First-principles data

## monoclinic HfO2 (space group P21/c), Sn on Hf's site next to interstitial Li, net spin 1 μB at charge 0 and 0 μB at charge -1, in a metastable form at charge 0
HSE06 hybrid DFT results
remark: one charge is never the lowest (negative U)
generalized coordinate change ΔQ, charge states 0/-1: 2.04 amu^½ Å
maximum atomic displacement between charge states 0 and -1: 0.20 angstrom

## diamond cubic Si (space group Fd-3m), As on Si's site next to Te on Si's site, net spin 1 μB at charge +2 and 0 μB at charge +1
DD-r2SCAN results
remark: it has rearranged away from the named sites; the pair isn't bound at some charges
generalized coordinate change ΔQ, charge states +2/+1: 5.86 amu^½ Å
maximum atomic displacement between charge states +2 and +1: 0.61 angstrom

## bixbyite Y2O3, Cu incorporated on the Y sublattice (Cu_Y), Y site with 6 O ligands, mean bond length 2.28 Å, net spin moment 1 μB when the charge is -1 and 0 μB when it is -2
r2SCAN meta-GGA results
remark: it has rearranged away from the named sites
generalized coordinate change ΔQ, charge states -1/-2: 4.80 amu^½ Å
maximum atomic displacement between charge states -1 and -2: 0.50 angstrom

## In-on-Hf substitutional defect near the amorphous HfO2/amorphous In2O3 heterointerface, a-HfO2 side, 1.3 Å from interface 1, site with 6 O nearest neighbors
HSE06 hybrid DFT results
remark: one site in one model; one charge is only metastable; involves a charge at which the stack's own anions bond to each other; not converged with the cell's size; this method missed its lab check; includes rebonding
offset ΔQ of the potential energy minima in the configuration coordinate diagram, +1/0: 15.9 amu^½ Å